Simulation summary

Formula & System & Functional & Lowest Ta–F Wiberg bond index & Maximum Ta–F bond order (Wiberg) & WBI for the terminal Ta–oxo bond & Tantalum–hydroxo Wiberg bond order (WBO) & Wiberg bond order between Ta and coordinated water \\
\hline
aqueous [TaOF$_{3}$(OH)(H$_{2}$O)]⁻ ion & singlet state, distorted octahedral geometry & ωB97M-V/SMD//B3LYP-D4 with no outer waters & 0.58 & 0.61 & 1.67 & 0.80 & 0.19 \\